As on Al's site near the interface of Al2O3 on cation-terminated In0.5Ga0.5As(001), 2.1 Å into the amorphous Al2O3 from interface 1, the upper cation-terminated (001) face of In0.5Ga0.5As against Al2O3, at a site bonded to 6 O
functional: hybrid DFT (HSE06)
remark: one site in one model; one charge is only metastable; this method missed its lab check
+2/+1 trap level above the In0.5Ga0.5As valence band edge: 0.71 eV
trap level (+2/+1) below EC of In0.5Ga0.5As: -0.19 eV
(+2/+1) charge transition level above the VBM of amorphous Al2O3: 2.98 eV
energy from the +2/+1 transition level up to the amorphous Al2O3 CBM: 2.46 eV

interstitial H near the interface of pseudomorphic In0.5Ga0.5As on InP(001), 3.1 Å into the In0.5Ga0.5As from interface 1, bonded to 1 As at charge +1, bonded to 1 Ga at charge -1
functional: DFT (r2SCAN)
remark: one site in one model; one charge is only metastable; the same calculation in HSE06 missed its lab check
+1/0 trap level above the In0.5Ga0.5As valence band edge: 0.82 eV